gas-phase ion-pair formation e⁻ + Fe(CO)3(NCMe) → Fe(CO)3⁻ + MeCN⁺ + e⁻, NCMe: acetonitrile
functional: r2SCAN-D4//ωB97X-D3(BJ)
remark: not checked against measurements; a ground state's spin is unsure
0 K thermochemical threshold energy: 11.17 eV

wurtzite ZnO:In with 4.17% cation-site substitution and 2.08% of cation sites vacant for charge compensation, cell and ions relaxed to zero stress, single Zn45In2O48 SQS cell
functional: r2SCAN+rVV10
remark: not checked against measurements
c-axis longitudinal acoustic velocity with piezoelectric stiffening: 6.03 km s⁻¹

hydroxylated α-cristobalite SiO2(101) (single silanols, 4.9 OH/nm²), N atom (in C4H14N3Zr; bonded to 2 H and Zr; accepting an H bond from O) of the adsorbed product of the step O-Zr(NMe2)3* + NH3 → O-Zr(NH2)(NMe2)2* + HNMe2 (earlier: Zr(NMe2)4 binds at O-H and loses NMe2 as HNMe2), θ = 0.61 nm⁻²
functional: r2SCAN ΔSCF on r2SCAN+rVV10 geometries
remark: its lab check passed, but had no case like this; the product may have lower forms
N 1s XPS binding energy referred to the vacuum level of the surface before adsorption and calibrated to a single measured peak: 403.32 eV

interstitial H near the interface of Al2O3 on As-terminated In0.5Ga0.5As(001), depth 1.3 Å in In0.5Ga0.5As from interface 2, bottom In0.5Ga0.5As(001) face (As-terminated) in contact with Al2O3, As coordination 1 at charge +1 and 1 at charge -1
functional: hybrid DFT (HSE06)
remark: one site in one model; shallow levels aren't counted
stable charge state q for EF anywhere in the In0.5Ga0.5As band gap: 1 e

a Si dangling bond (backed by three N) near the interface of Si3N4 on the polar faces of Al0.25Ga0.75N, 5.1 Å into the amorphous Si3N4 from interface 2, the N face, (000-1), of Al0.25Ga0.75N against Si3N4
functional: hybrid DFT (HSE06)
remark: one site in one model
net spin magnetic moment in charge state -1: 0.00 μB
shortest interatomic distance from the Si atom to a bonded neighbour, N, charge state -1: 1.768 Å
partial charge of the silicon atom from intrinsic atomic orbitals, charge state -1: 0.68 e

bare W(110), ordered monolayer of the phosphonic acid C6H7O3P (R-PO(OH)2 → RPO3H* + ½ H2, R = phenyl), 3.54 molecules per nm², 1 per cell
functional: BEEF-vdW on rev-vdW-DF2 geometries
remark: not checked against measurements
reaction energy per molecule relative to the uncoated surface and gas-phase molecules (negative = favorable): -2.55 eV
work function of the bare surface: 5.05 eV

indium-doped HfO2 in the polar Pca2_1 phase, In on 12.5% of cation sites with compensating V_O on 3.12% of O sites, cell and ions relaxed to zero stress, single Hf28In4O62 SQS cell
functional: DFT (r2SCAN)
remark: not checked against measurements
ε∞ (mean): 4.62

a-InZnO (In:Zn = 5:1), In atom (bonded to 5 O; 3.57 Å from the defect) at interstitial H (charge +1; as a hydroxyl; nearest metals In at 2.4 Å, In at 2.5 Å, In at 2.6 Å, In at 2.8 Å and In at 3.3 Å)
functional: DFT (r2SCAN)
remark: not checked against measurements; a learned potential made the glass; without the cell's charged background, about 0.2 eV higher per unit of positive charge; with the core hole its sign may differ
initial-state In 1s binding energy relative to the average for indium in the defect-free film: 0.10 eV
ΔEB(In 1s, initial state) with respect to the same site in the defect-free cell: -0.03 eV